According to HSE06 ΔSCF on r2SCAN+rVV10 geometries, a surface Hf atom (bonded to 6 O, and to O of the adsorbate; 1.5 Å below the adsorbate-free surface's top heavy atom) beside intact adsorbed AlMe2(OiPr) on monoclinic HfO2(-111) hydroxylated to 2.3 bridged and 2.3 terminal OH groups/nm² (areal coverage of 0.76 per square nanometer) (remark: its lab check passed, but had no case like this; less sure for a transition metal in a compound) has a Hf 4f7/2 binding energy shift relative to the substrate peak of 0.16 eV.
At the HSE06 ΔSCF on r2SCAN+rVV10 geometries level, a Hf atom (bonded to 4 Br, and to O of the surface) of intact adsorbed HfBr4 on trimethylsilylated α-cristobalite SiO2(101) (2.4 OSiMe3/nm², 2.4 OH/nm²) (areal coverage of 0.61 per square nanometer) (remark: not checked against measurements; one of several forms of this termination; less sure for a transition metal in a compound) shows a shift in Hf 4f7/2 core ionisation energy relative to hafnium attached to 4 Br in HfBr4 gas of -1.40 eV.